Computed values

At the r²SCAN level, gallium arsenide (GaAs) in #216 (under uniaxial strain perpendicular to (110), in-plane lattice parameters fixed) shows a normal stress σ along the in-plane [001] direction at the highest point of the stress-strain curve (σ > 0 in tension) of 5.43 GPa, a normal stress σ acting in the plane at 90° to [001], at the highest point of the stress-strain curve (σ > 0 in tension) of 2.06 GPa, a smallest gallium–arsenic separation at maximum stress between atoms that were neighbours at zero strain of 2.48 angstrom and a longest Ga-As distance at maximum stress among pairs that are neighbours in the undeformed lattice of 2.84 angstrom.

At the r²SCAN level, molybdenum (Mo) in #229 ((111) biaxial tension, equal in-plane strains, zero out-of-plane normal stress) (remark: past the first instability in r2SCAN) shows a normal stress σ along the in-plane [11̄0] direction at the highest point of the stress-strain curve (σ > 0 in tension) of 39.5 GPa, a normal stress σ acting in the plane at 90° to [11̄0], at the highest point of the stress-strain curve (σ > 0 in tension) of 39.5 GPa, a min. Mo-Mo distance at max. stress (neighbors defined at zero strain) of 2.45 angstrom and a maximum Mo-Mo distance at maximum stress among pairs that are neighbors at zero strain of 3.45 angstrom.